Calculated properties

We ran HSE06 on Ni5Cu (space group No. 123) and found that its cell volume per atom is 11.1 Å³ per atom.

When Ba2Mg3Ag (space group No. 166) is calculated with PBEsol, the lowest Γ-point phonon frequency excluding acoustic modes (imaginary reported as negative) is 51.01 1/cm.

When Zr4CoPd (space group No. 123) is calculated with PBEsol, the density of states within about 0.2 eV of the Fermi energy is 0.897 states/eV per atom, the spin polarization near E_F is -8.36 % and the largest on-site spin moment is 0.540 Bohr magnetons.

We ran r²SCAN+D3(BJ) on ordered Sb2S0.5Se2.5 (space group No. 12) (remark: doubtful: it includes the strain energy of another functional's geometry) and found that its E_form is -0.22 eV/atom.

When Na3Ag3Sb2 (space group No. 166) (under uniaxial strain of +2% in the [0001] direction) is calculated with PBEsol, the lowest Γ-point phonon frequency excluding acoustic modes (imaginary reported as negative) is 41.84 1/cm.

When Ag4CuAu3P4 (space group No. 121) is calculated with HSE06, the E_form is 0.23 eV/atom.

We ran optB88-vdW on VRuAgZn (space group F-43m) and found that its net magnetic moment μ is 0.29 Bohr magnetons per atom.

We ran HSE06+D3(BJ) on SbAs3O4F4 (space group No. 1) and found that its E_form is -1.65 eV/atom.

When HfZrSnS6 (space group No. 8) (+1% (001) biaxial strain) is calculated with r²SCAN+D3(BJ), the unit-cell parameter a is 19.30 Å, the length of lattice vector b is 3.683 Å, the length of lattice vector c is 5.874 Å, the mass density is 4.620 g/cm³, the mean nearest-neighbour distance is 2.536 Å and the min. Zr–1NN distance is 2.532 Å.

We ran HLE16 on RbLi2InBr4Cl2 (space group No. 2) and found that its conduction-band effective mass is 2.00 mₑ.

We ran LDA on Sc2AlN3 (space group No. 71) and found that its E_form is -2.02 eV/atom.

As measured, unstrained SiO2 (amorphous, vitreous silica) has a thermal conductivity of 1.38 W/(m K) (298 K). As measured, unstrained SiO2 (low quartz, P3121) has a thermal conductivity of 6.5 W/(m K) (single crystal, in the basal plane, 298 K) and a thermal conductivity of 10.4 W/(m K) (single crystal, along c, 298 K). When beta-cristobalite SiO2 (space group No. 122) (under uniaxial strain of -1% in the [110] direction) is calculated with r²SCAN, the lowest Γ-point phonon frequency excluding acoustic modes (imaginary reported as negative) is 142.7 1/cm, the isotropic average of the lattice thermal conductivity tensor at 300 K is 12.99 W/mK, the in-plane (⊥ c) lattice thermal conductivity at 300 K is 13.41 W/mK, the c-axis phonon thermal conductivity κ_ph at T = 300 K is 12.15 W/mK and the direction-averaged lattice contribution to the thermal conductivity at 300 K with every element isotopically pure is 13.01 W/mK.

When Si5C (space group No. 156) (-1.6% (0001) biaxial strain) is calculated with MACE-MPA-0 (machine-learned potential) (remark: without LO-TO splitting), the top zone-centre optical mode is 643 1/cm.

When MoGaOBr4 (space group C2) (on the lattice of MoGaOCl4) is calculated with rVV10, the density of states within about 0.2 eV of the Fermi energy is 0.090 states/eV per atom, the spin polarization near E_F is 6.21 % and the largest on-site spin moment is 0.436 Bohr magnetons.

When InAl2P2Sb (space group No. 156) (+3.6% (0001) biaxial strain) is calculated with r²SCAN (remark: doubtful: the gap is so narrow that the bands may be crossed or inverted), the calculated E_g^dir is 0.118 eV.

When Mn2Fe3 (space group No. 12) is calculated with MEAM (force field) (remark: without LO-TO splitting), the top zone-centre optical mode is 263 1/cm.

When Ga6AlBi7 (space group No. 160) (constrained to the Ga6AlSb7 lattice) is calculated with r²SCAN+D4, the density of states within about 0.4 eV of the Fermi energy is 0.050 states/eV per atom.

When Zr2Pt2GeSi (space group No. 160) is calculated with LDA (remark: doubtful: it includes the strain energy of another functional's geometry), the E_form is -1.05 eV/atom.

We ran PBEsol on CuNiO2 (space group C2/m) and found that its net magnetic moment μ is 0.25 Bohr magnetons per atom.

When BaAl4GeSi2 (space group No. 123) is calculated with r²SCAN, the E_form is -0.12 eV/atom.

When La2Cu2GeSn (space group P-6m2) is calculated with SG4, the cell volume per atom is 22.7 Å³ per atom.

We ran AM05 on Al3Co2 (space group No. 164) and found that its cell volume per atom is 13.4 Å³ per atom.

When SrCaO4 (space group P2/c) is calculated with SevenNet-0 (machine-learned potential), the bulk modulus K is 84 GPa.

When InZn2 (space group No. 166) is calculated with HSE06, the calculated electronic band gap is 0.00 eV.